Q: What does PBEsol give for LaCrGe2 (space group Cmcm, No. 63)?
A: The formation enthalpy is -0.41 eV per atom.

Task: estimate the SevenNet-l3i5 (machine-learned potential) result for CrNiTe2 (space group P-3m1, No. 164).
Answer: formation enthalpy -0.15 eV per atom